According to RPBE, the (010) surface of LaNiGa2 in Cmcm has an adsorption energy of whole NH3 in RPBE of -0.56 eV.